First-principles data

When aqueous [Zr(C4H4O6)(H2O)6]²⁺ (square antiprismatic, singlet, ligand bound by 1 alcohol O and 1 carboxyl O, protonated at alcohol O and carboxyl O; ligand, in any protonation state: L-tartrate) is calculated with ωB97M-V/SMD//B3LYP-D4 with no outer waters, the Wiberg bond order from Zr to the ligand's alcohol O is 0.85, the Wiberg index of the zirconium–carboxyl oxygen bond is 0.54, the WBI_min(Zr–OH2) is 0.32 and the max. WBI(Zr–OH2) is 0.38.